DFT results

With r²SCAN, we obtain for NaAgBr2 in Pmmn a formation enthalpy of -1.1 eV atom⁻¹.
Calculations on ZnBeF4 in I41/a with r²SCAN yield a formation enthalpy of -3.0 eV atom⁻¹.
With r²SCAN, we obtain for HgPb2P2 in P-3m1 a formation enthalpy of 0.0 eV atom⁻¹.
Calculations on RhIrO4 in Pmn21 with r²SCAN yield a formation enthalpy of -1.0 eV atom⁻¹.
Calculations on KNaO in P4/nmm with r²SCAN yield a formation enthalpy of -1.3 eV atom⁻¹.
Calculations on LiCuSn in F-43m with r²SCAN yield a formation enthalpy of -0.1 eV atom⁻¹.
With r2SCAN+D4, we obtain for Hg3(SCN)2 in C2/m a formation enthalpy of 0.2 eV atom⁻¹.
With r²SCAN, we obtain for RePt in P4/mmm a formation enthalpy of 0.0 eV atom⁻¹.
With HSE06+D3, we obtain for Hg2SeS in R3m a formation enthalpy of -0.3 eV atom⁻¹.
Calculations on KCaAlF6 in P312 with r²SCAN yield a formation enthalpy of -3.8 eV atom⁻¹.
Calculations on Cu2SeS in P-6m2 with vdW-DF3-opt2 yield a formation enthalpy of -0.2 eV atom⁻¹.
With r2SCAN+rVV10, we obtain for LiSbSCl2 in Cmcm a formation enthalpy of -1.2 eV atom⁻¹.